beta-Si3N4, defect pair of C at the Si position and H in an interstitial position, charge state +1, C1 symmetry; PBEsol at r2SCAN's lattice; H-N bond distance at the defect site: 1.027 Å; H...N separation between the hydrogen of the defect and the closest acceptor it points towards: 1.922 Å; interatomic distance d_C–N from the defect C, averaged over 3 adjacent N atoms: 1.395 Å
GaN, defect pair of Mn at the Ga position and H in an interstitial position, Cs-symmetric defect, net charge +1; RPBE at r2SCAN's lattice; H-N bond distance at the defect site: 1.024 Å; H...N separation between the hydrogen of the defect and the closest acceptor it points towards: 2.507 Å
ZnSe, defect pair of N at the Se position and H in an interstitial position, 0 charge state, C_3v configuration; r2SCAN; H-N bond distance at the defect in the 64-site cell with one k-point: 1.024 Å; total magnetic moment (spin contribution): 0 Bohr magnetons
zinc-blende GaAs [F-43m], N on As's site next to interstitial H, charge +1, C3v symmetry; RPBE at r2SCAN's lattice; H-N bond distance at the defect in the 64-site cell with one k-point: 1.031 Å
monoclinic HfO2 [#14], defect pair of N at the O position and H in an interstitial position, q = +2, 3-coordinate O site, point group C1; PBEsol at r2SCAN's lattice; H-N bond distance at the defect site: 1.036 Å; H...O separation between the hydrogen of the defect and the closest acceptor it points towards: 2.094 Å